With HSE06 at r²SCAN's lattice, we obtain for the Au–B complex (Au_Si–B_Si) in Si (charge 0, Cs but nearly C3v symmetry, local vibrational mode: the 2nd highest of 2) (remark: the ground state's spin is unsure; another spin is lower in r2SCAN) a harmonic wavenumber (64-site cell, one k-point) of 648 cm-1.
Calculations on the Cl–H complex (Cl_C–H_i) in 4H-SiC (4H polytype, charge 0, Cs symmetry, local vibrational mode: the 3rd highest of 3, a bend or wag of H across its bond to Si) with RPBE at r²SCAN's lattice yield a harmonic wavenumber of 1388 cm-1.
With DFT-PBEsol, we obtain for the band of the rock of NH3 bonded to Al (6 modes per cell) on AlN(0001), with NH2 on three in four of the top Al atoms and NH3 on the rest (1.0 nm² cell) (remark: the slab has an unscreened polarization field) a harmonic wavenumber (intensity-weighted mean) of 902 cm-1.
With r²SCAN+rVV10, we obtain for a gain peak (mostly the antisymmetric C-H stretch of CH3 bonded to Si) in the infrared difference spectrum (after less before, reacting groups only, field normal to the surface, 20 cm-1 line width) of the step N-H* + SiMe3Cl → N-SiMe2Cl* + CH4 on β-phase Si3N4 (0001) surface with areal densities of 6.0 NH2/nm² and 6.0 NH/nm² (supercell cross-section 1.5 nm²) (remark: such values missed their lab check in r2SCAN+rVV10; the product may have lower forms) a harmonic wavenumber of 3113 cm-1.